Simulation summary

At the DFT (PBE) level, trigonal NiCuAl (space group P3m1) (biaxially strained by +2.4% in the (10-10) plane) shows a volume of 12.8 Å³ per atom.